Calculated properties

When monoclinic In<sub>4</sub>Al<sub>2</sub>B<sub>2</sub>Sb<sub>3</sub>As<sub>5</sub> (space group C2, no. 5) is calculated with HSE06 (remark: doubtful: it includes the strain energy of another functional's geometry), the relative energy E<sub>rel</sub> (reference: Amm2 ordering) is -1.350 meV/atom. We ran PBE on tetragonal Bi<sub>2</sub>O<sub>2</sub>Se (space group I4/mmm, no. 139) (at 4.5 GPa) and found that its (V − V<sub>0</sub>)/V<sub>0</sub> is -5.113 %. When Ge2Sc2Te5 (space group P-3m1) (-2.4% biaxial strain in the (0001) plane) is calculated with HSEsol, the theoretical minimum direct band gap is 1.171 eV. We ran PBEsol on trigonal In<sub>3</sub>Al<sub>5</sub>N<sub>8</sub> (space group P3m1, no. 156) (uniaxial strain ε = +4.5% along [0001]) and found that its length of lattice vector a is 3.228 Å, its length of lattice vector c is 22.29 Å, its crystallographic density D<sub>x</sub> is 4.882 g/cm^3, its avg. NN distance r<sub>NN</sub> is 1.971 Å, its shortest In–X distance (X in the first shell) is 2.099 Å and its longest In–X distance (X = first-shell neighbor) is 2.244 Å. When SnSiO4 (space group I-4) (+0.5% biaxial strain in the (110) plane) is calculated with PET-OMAD-S (machine-learned potential), the mean atomic volume is 17.9 Å3/atom. When trigonal WTeMoO<sub>9</sub> (space group P-3m1, no. 164) (P-3m1 ordering, 0% unlike pairs) is calculated with optB86b-vdW (remark: doubtful: it includes the strain energy of another functional's geometry), the E<sub>f</sub> is -1.73 eV/atom. We ran PBEsol on orthorhombic MnCoFe<sub>6</sub> (space group Pmm2, no. 25) (at 16 GPa) and found that its length of lattice vector a is 3.808 Å, its unit-cell parameter b is 4.808 Å, its length of lattice vector c is 4.168 Å, its crystallographic density D<sub>x</sub> is 9.769 g/cm^3, its avg. NN distance r<sub>NN</sub> is 2.353 Å and its shortest Mn–X distance (X in the first shell) is 2.360 Å. We ran HSE06@PBE on AgTlTe (space group Pnma) (+1.6% biaxial strain in the (001) plane) and found that its theoretical minimum direct band gap is 1.216 eV. When trigonal CaTiMoO<sub>6</sub> (space group P312, no. 149) (ε = +2% along [0001], all other strain components zero) is calculated with r²SCAN, the strain energy is 1.418 meV/atom and the uniaxial stress σ (positive in tension) is 2.260 GPa. When monoclinic Ti<sub>2</sub>WSi<sub>2</sub>Ge<sub>4</sub> (space group C2, no. 5) (uniaxial strain ε = +0.8% along [010]) is calculated with optB88-vdW, the density of states N(E) averaged over approximately E<sub>F</sub> ± 0.2 eV is 0.308 states/eV per atom. We ran PBE on RuCo (space group P3m1) and found that its mean atomic volume is 12.4 Å3/atom. We ran PBE on tetragonal KLaSn<sub>2</sub>O<sub>6</sub> (space group P4/mmm, no. 123) ((001) in-plane biaxial strain of +1%) and found that its (001) out-of-plane strain is -0.584 %. We ran PBEsol on NbGeSb (space group P4/nmm) (-1.5% uniaxial strain along [110]) and found that its mean atomic volume is 18.5 Å3/atom. We ran r²SCAN on In6PAs2Sb3 (space group Cm) and found that its density of states N(E) averaged over approximately E<sub>F</sub> ± 0.4 eV is 0.396 states/eV per atom. When CuCo2O2S2 (space group Imma) (-0.5% uniaxial strain along [001]) is calculated with SevenNet-0 (machine-learned potential) (remark: doubtful: it relaxed to a cell whose proportions differ from the given one's by over 8%), the mean atomic volume is 11.2 Å3/atom. When a 2D sheet of SnO is calculated with MS2, the IP is 5.68 eV.